First-principles data

When gaseous Pt(MeCp)Me2(NH2) (name: amidodimethyl(methylcyclopentadienyl)platinum) is calculated with ωB97X-D3(BJ), the MeCp-Pt-N angle is 124 degrees.